DFT results

La12Co6Au (space group Im-3) by r²SCAN → d ln M/d ln V 2.80, hydrostatic bulk modulus 38.2 GPa
Gd2TiO5 (space group P2_1/c) by r²SCAN → d ln M/d ln V 0.02, hydrostatic bulk modulus 103 GPa